Computed values

PBEsol predicts that a slab model of the (010) surface of CaAgGe$_{2}$ (~8 Å thick, indexed on the ordered crystal's axes) has a unit-cell parameter a of 4.347 Å, a b-axis length of 9.221 Å, a mean NN distance of 2.665 Å and a distance between the outermost atomic planes of 6.694 Å. PBEsol+D3(BJ) predicts that N substituting for O in CdGeTeO6 in P312 (1 in 18) (remark: doubtful: it includes the strain energy of another functional's geometry) has a substitution energy of 4.50 eV.